Simulation summary

Within PET-MAD-S 1.6 (machine-learned potential), La2CuAu [Amm2, orthorhombic] is found to have a volume of 26 Å³/atom.